Calculated properties

Calculations on the (001) face of Cu7Ag (Pmmm) with the study of adsorption in HSE06+D4 (starting from r2SCAN's structures) yield a HSE06+D4 adsorption energy of hydrogen of -0.26 eV, a HSE06+D4 adsorption energy of sulfur of -1.96 eV and a HSE06-D4 adsorption energy of H relative to that of S of 1.70 eV.
Calculations on CsTlO (C2/m) with r2SCAN meta-GGA yield an atomic volume of 28.6 Å³/atom.
Calculations on U2O5 (C2/c) with r2SCAN meta-GGA yield a highest magnetic moment on any atom of 0.87 μ_B, a magnetic polarization J of 0.00 T and a magnetic energy difference ΔE = E_other − EFM (lowest-energy other order) of -7 meV per magnetic atom.
Calculations on La4Sb3O4 (Amm2) with r2SCAN+rVV10 yield a ρ of 6.39 g/cm3, an energy relative to competing phases of 4 meV/atom, a cohesion energy of 6.06 eV/atom and a DOS(EF) of 0.13 per eV per atom.
Calculations on the (001) face of CaNi5Zn7 (Imm2) with RPBE (remark: relaxed again to a volume 8% larger than its try's) yield an Ead of H using RPBE of -0.57 eV, an Ead of S using RPBE of -2.06 eV and a hydrogen adsorption energy minus sulfur adsorption energy calculated with the RPBE functional of 1.49 eV.
Calculations on Gd6WO12 (R-3) with HSE06 hybrid DFT yield a calculated minimum direct band gap of 4.41 eV and a bandgap calculated with spin–orbit coupling (SOC) of 4.22 eV.
Calculations on Co47NiGa16 (Fmm2) with r2SCAN meta-GGA yield a highest magnetic moment on any atom of 1.84 μ_B, a magnetic polarization J of 1.22 T, a magnitude of the spin polarisation P at the Fermi energy of 61 % and a magnetic energy difference ΔE = E_other − EFM (lowest-energy other order) of 13 meV per magnetic atom.
Calculations on the (111) face of Ti3WMo2B4 (Amm2) with r2SCAN meta-GGA yield a surface energy σ of 3.37 J/m2.
Calculations on the (112) face of AgMgInSe3 (Cm) with r2SCAN+rVV10 yield a surface energy σ of 0.53 J/m2.
Calculations on Zr4C2O (C2/m) with r2SCAN+rVV10 yield a rigidity modulus of 111 GPa and a modulus of elasticity of 275 GPa.
With r2SCAN meta-GGA, we obtain for the (001) face of Sc4N (C2/c) a workfunction of 3.21 eV.
Calculations on the (021) face of SrCaMgP2 (Cmc2_1) with r2SCAN meta-GGA (remark: may be polar) yield a surface energy σ of 0.91 J/m2.
Calculations on rock-salt LiCl (Fm-3m) with r2SCAN meta-GGA yield a magnetic moment of 0.00 μ_B/atom.
Calculations on NaCuO2 (C2/m) with r2SCAN meta-GGA yield a ΔHf of -1.16 eV/atom.
Calculations on the (111) surface of ThIr3 (Pm-3m) with the study of adsorption in the RPA (on RPBE's orbitals and structures) yield a RPA energy of CO bound to a single surface atom minus that at its lowest-energy other site of -0.13 eV.
Calculations on the (110) face of Mg36MnIr17 (P4/mmm) with r2SCAN meta-GGA yield a workfunction of 4.16 eV.
Calculations on the (001) face of gamma-TiAl with r2SCAN+rVV10 yield a surface energy σ of 2.49 J/m2.
With HSE06 hybrid DFT, we obtain for SrAl2Ge2O8 (P-3) a calculated minimum direct band gap of 5.86 eV, a bandgap calculated with spin–orbit coupling (SOC) of 5.73 eV, a ρ of 3.61 g/cm3 and an energy relative to competing phases of -14 meV/atom.
With r2SCAN meta-GGA, we obtain for LaPdO3 (Pnma) a magnetic moment of 0.00 μ_B/atom.
With PBE0, we obtain for reidite (ZrSiO4) (I41/a) a magnetic moment of 0.00 μ_B/atom.
Calculations on the (011) face of Hg3InI4 (Cmcm) with r2SCAN+rVV10 yield a surface energy σ of 0.25 J/m2.
Calculations on the (110) face of Ta2Sn (I4/mmm) with r2SCAN meta-GGA yield a workfunction of 4.43 eV.
With r2SCAN meta-GGA, we obtain for MgSb4Te7 (P-3m1) a r2SCAN electronic dielectric constant of 23.13.
Calculations on PdZnIn (Cmcm) with r2SCAN meta-GGA yield an atomic volume of 17.2 Å³/atom.